Calculated properties

Formula  Symmetry  System  Functional  Specific surface energy [J m-2]
VTa<sub>2</sub>Si<sub>6</sub>  C222  (001) facet, t<sub>film</sub> = 6.5 Å  PET-MAD-S 1.6 (machine-learned potential)  2.4